Formula  Space group  Case  Method  Remark  Result  measured
tetragonal CuZr$_{2}$Y  P4mm, #99  -  DFT (PBEsol)  -  volume per atom 21 Å^3/atom  -
MgSiF6  Fm-3m  -  DFT (PBEsol)  -  calculated direct band gap 7.461 eV  -
orthorhombic ordered Ge$_{0.7}$Si$_{0.3}$  Imm2, #44  -  hybrid DFT (HSE06)  -  volume per atom 22 Å^3/atom  -
monoclinic MoTi$_{4}$  C2/m, #12  -  hybrid DFT (HSE06)  -  density of states within about 0.2 eV of the Fermi energy 0.931 states/eV per atom  -
orthorhombic Ga$_{2}$CaS$_{4}$  Cccm, #66  -  hybrid DFT (HSE06)  -  calculated direct band gap 3.937 eV  Ga2CaS4 (orthorhombic, Fddd): band gap 4.2 eV
CuBiOTe  P4/nmm  -  PET-MAD-S 1.6 (machine-learned potential)  without LO-TO splitting  maximum zone-center phonon frequency (no LO-TO splitting) 382 cm⁻¹  -
cubic GaPdRhMg  F$\bar{4}$3m, #216  -  DFT (r2SCAN)  -  volume per atom 14 Å^3/atom  -
monoclinic HgCu$_{2}$SiSTeSe$_{2}$  Cm, #8  -  DFT (LDA)  -  volume per atom 22 Å^3/atom  -
rhombohedral In$_{2}$Ga$_{3}$AsBi$_{4}$  R3m, #160  -  MACE-MPA-0 (machine-learned potential)  -  B$_{0}$ 39 GPa  -
tetragonal Rb$_{2}$SCl$_{4}$IBr  I4, #79  constrained to the K$_{2}$SCl$_{4}$IBr lattice  SOGGA  -  calculated direct band gap 1.729 eV  -
Li2ZrI6  R-3  -  HSE06+D3  -  calculated direct band gap 2.746 eV  -
hexagonal Cu$_{2}$Nb  P6/mmm, #191  -  WC  -  lowest zone-center optical phonon frequency (negative if imaginary) 105.2 cm⁻¹  -
rhombohedral Zn$_{3}$BeTeS$_{3}$  R3m, #160  -  DFT (PBEsol)  -  effective mass of electrons 0.24 m_e  -
trigonal NbHf$_{2}$C$_{3}$  P$\bar{3}$m1, #164  uniaxially strained by +1.6% along [0001], zero transverse strain  DFT (r2SCAN)  -  lowest zone-center optical phonon frequency (negative if imaginary) 111.1 cm⁻¹  -
tetragonal AlAgSiS$_{4}$  I$\bar{4}$, #82  -  DFT (LDA)  -  effective mass of electrons 0.68 m_e  -
orthorhombic AgNiCa  Imma, #74  -  DFT (r2SCAN)  -  ΔE$_{f}$ -0.1 eV per atom  -